{"compound": "MgPd5Te", "space_group": "P4/mmm", "system": "(113) surface", "method": "r²SCAN", "WF [eV]": 4.67}